First-principles data

According to r2SCAN, Ti3Co5B2 (P4/mbm) has a plasma frequency of 2.57 eV, an rms Fermi velocity ⟨v_F²⟩^(1/2) of 2.77 ×10⁵ m/s, a ρ·λ of 22.8 ×10⁻¹⁶ Ω m², a minimum unscreened plasma frequency of 1.05 eV, a largest intraband plasma frequency of 4.19 eV and a product of resistivity and electron mean free path along the most favourable axis of 9.16 ×10⁻¹⁶ Ω m².

According to r2SCAN, orthorhombic Y5Ag2Ga2 (Cmce) has an Im ε_inter at ħω = 0.5 eV of 57, an Im ε_inter at ħω = 0.75 eV of 43, an Im ε_inter at ħω = 1 eV of 37, an Im ε_inter at ħω = 1.25 eV of 32, an Im ε_inter at ħω = 1.5 eV of 21 and an Im ε_inter at ħω = 2 eV of 13.

At the r2SCAN+U+rVV10 level, RbTlFeBr4 (P21) shows a nearest-neighbour Fe–Br distance of 2.42 Å, a nearest-neighbour Tl–Br distance of 3.32 Å and a nearest-neighbour Rb–Br distance of 3.37 Å.

At the r2SCAN level, tetragonal Mg2Pd8Zn (P4/mmm) shows a volume per atom of 15.5 Å³ per atom.

According to r2SCAN+rVV10, monoclinic Sn5Se4 (P2_1/c) has an energy offset between the first and second valence bands of 0.35 eV.

At the r2SCAN+rVV10 level, Y6SnBi2Te3 (C2/m) shows an Im ε_inter at ħω = 3 eV of 9.6 and an Im ε_inter at ħω = 5 eV of 9.3.

According to r2SCAN+U, orthorhombic La3PuO4Cl4 (Pmm2) has a volume per atom of 19.4 Å³ per atom.

According to r2SCAN, orthorhombic Y3Pt3InSn2 (Amm2) has a volume per atom of 21.6 Å³ per atom.